First-principles data

| crystal | case | functional | d(Mo–Br) at the transition state for the bond being cleaved [Å] | ν_imag of the transition state (magnitude, slab frozen) [1/cm] | q_Bader(ads) at the TS [e] | ZPE correction to E_a,fwd [eV] |
|---|---|---|---|---|---|---|
| MoBr4* dissociation to MoBr3* + Br* on Al/Mo(110) with 14.3 Al atoms/nm² | 1.12 nm² cell | rev-vdW-DF2 | 3.65 | 35 | -3.00 | -0.01 |